Q: What does r2SCAN+rVV10 give for C22H17P in P2_1?
A: The distance to the next valence band is 0.00 eV.

Q: What does r2SCAN give for chalcopyrite CuS2Tl in I-42d?
A: The sunlight absorbed by an opaque piece is 66 %, the daylight through a 10 nm film is 53 %, the width of hyperbolic range is 0.00 eV and the mean interband ε2 from 800 to 2500 nm is 12.